[PBE] In₃Al₂As₂Sb₃ [Imm2], (100) face, t_film = 4.4 Å: E_surf = 0.36 J m-2
[revPBE] In (indium) [Im3̄m], (001) face, t_film = 5.7 Å (remark: doubtful: it includes the strain energy of another functional's geometry): E_surf = 0.33 J m-2 [experiment: In (I4/mmm): mean surface energy = 0.63 J/m² (generally measured just below melting point)]
[PBE+D3(BJ)] GeSiP2 [Cm]: E_form = -0.07 eV/atom
[PBE] Cs₂NO₈I [I4̄m2] (remark: doubtful: the average over energy may be far from the value at the Fermi level itself, and can even change the other way): mean density of states in a window of roughly ±0.4 eV centred on EF = 0.640 states/eV per atom